Simulation summary

crystal; space group; method; remark; lowest zone-centre optic mode frequency (negative when imaginary) [cm-1]
SrLaAu3; Cmcm; DFT (PBEsol); -; 26.73
Nb4Pt intermetallic; Fmmm, No. 69; SevenNet-l3i5 (machine-learned potential); -; 48.81
RbCuTe3; C2/c; DFT (PBEsol); -; 19.75
Co2PtPd intermetallic; P4/nmm, No. 129; SevenNet-l3i5 (machine-learned potential); -; 53.93
Ti2PtNi2; P4/mbm; PET-OMat-S (machine-learned potential); -; 74.70
Co4Pd2Ni intermetallic; R3m, No. 160; EAM (force field); -; 51.26
Au5Zn2Al2 intermetallic; C2/m, No. 12; DFT (PBEsol); -; 31.68
V2HfMoO8; Cmm2; PET-OMat-S (machine-learned potential); doubtful: it relaxed to a cell whose proportions differ from the given one's by over 8%; 94.73